Calculated properties

When MoCl6 in Im-3m is calculated with rev-vdW-DF2, the heat of formation is -0.87 eV/atom.